DFT results

r²SCAN run on TaNbSe8 [P422], point defect S_Se, 12.5% S finished: density of electronic states g(E) within roughly 0.4 eV on either side of the Fermi level = 0.250 states/eV per atom
PET-OMat-S (machine-learned potential) run on NiAu2Sb6 [P-31m], (11-20) surface, 13.6 Å film finished: surface formation energy = 0.5 J/m2
r²SCAN run on Zr4VCN4 [I4mm] finished: formation energy from the elements = -1.6 eV per atom
rVV10 run on ZrMoGe [Pnma] (remark: doubtful: it includes the strain energy of another functional's geometry) finished: formation energy from the elements = -0.5 eV per atom
PBEsol run on Pd6AgBi [P4/mmm], neutral point defect Ag_Bi, 32-atom cell, from the pure elements finished: defect formation enthalpy ΔHf = 1.3 eV
MACE-MPA-0 (machine-learned potential) run on Ti6CoCu5 [Cmm2] finished: formation energy from the elements = -0.1 eV per atom
r2SCAN-L run on IrIn2 [Fm-3m] finished: density of electronic states g(E) within roughly 0.4 eV on either side of the Fermi level = 0.454 states/eV per atom
r2SCAN+rVV10 run on Sr2Pd4InAs3 [C222], point defect Co_Pd (site 1 of 3), 1 in 12 finished: density of electronic states g(E) within roughly 0.4 eV on either side of the Fermi level = 0.496 states/eV per atom, spin polarization near the Fermi level = -1.42 %, M_tot per cell = 2.011 μ_B, maximum spin magnetic moment on a single atom = 1.823 μ_B
HSEsol run on MoRu3Al2(110) surface [P4/mmm], 4.2 Å film finished: work function = 4.9 eV
HSE06 run on MgTaGe(100) surface [P4/nmm], 11.9 Å film finished: density of electronic states g(E) within roughly 0.2 eV on either side of the Fermi level = 0.426 states/eV per atom
HSE06 run on RbLi2YCl6 [R-3] finished: calculated energy gap = 6.8 eV
r2SCAN+SOC run on MnIr3 [Pm-3m] finished: net magnetic moment μ = 0.6 μB per atom
HSE06 run on Pd8AuIn2(001) surface [C2/m], 18.1 Å film finished: work function = 4.5 eV
HISS+SOC run on MgIr2Zn6, (11-20) film, about 7 Å thick ({10-10} on the underlying hexagonal axes), with In for the outermost Zn finished: density of electronic states g(E) within roughly 0.2 eV on either side of the Fermi level = 0.268 states/eV per atom
r²SCAN run on ZrMn6Ge6(10-11) surface [P6/mmm], 7.7 Å film finished: net magnetic moment μ = 1.3 μB per atom
HSE06 run on CdAg11Al20 [I-4m2] finished: density of electronic states g(E) within roughly 0.4 eV on either side of the Fermi level = 0.323 states/eV per atom
PBEsol run on FeCo6Al5 [C2/m], point defect Hg_Al (site 3 of 3), 1 in 15 finished: density of electronic states g(E) within roughly 0.4 eV on either side of the Fermi level = 0.542 states/eV per atom, spin polarization near the Fermi level = 8.97 %, M_tot per cell = 15.42 μ_B, maximum spin magnetic moment on a single atom = 2.738 μ_B
LDA run on Ca2BiSb(11-20) surface [R3m], 7.3 Å film finished: density of electronic states g(E) within roughly 0.2 eV on either side of the Fermi level = 0.371 states/eV per atom
OFR2 run on Sr7Ag3 [P6_3mc], point defect Li_Ag, 16.7% Li finished: density of electronic states g(E) within roughly 0.4 eV on either side of the Fermi level = 0.958 states/eV per atom
r2SCAN+SOC run on CuNiO2(100) surface [C2/m], 12.1 Å film (remark: doubtful) finished: work function = 4.6 eV
DD-r2SCANH run on CsLi2H3O3 [P2_1/m] finished: calculated largest spacing between adjacent energy levels near the Fermi level = 8.581 eV, calculated HOMO-LUMO energy gap ΔEHL = 8.581 eV
PBEsol run on Cs6Sn2BiSb5 [P1] (remark: doubtful: it relaxed to a cell whose proportions differ from the given one's by over 8%) finished: average volume per atom = 44 Å3/atom
r²SCAN run on Al7P2As3Sb2 [R3m], neutral point defect P_Sb (site 2 of 2), 56-atom cell finished: calculated largest spacing between adjacent energy levels near the Fermi level = 0.731 eV, calculated HOMO-LUMO energy gap ΔEHL = 0.731 eV
r²SCAN run on ReCr5 [P-1] finished: calculated energy gap = 0.0 eV